Calculated properties

[GFN1-xTB (tight binding)] Ga5ScN6 (space group Pmm2): lowest optical phonon at the zone centre (negative if imaginary) = 63.64 cm⁻¹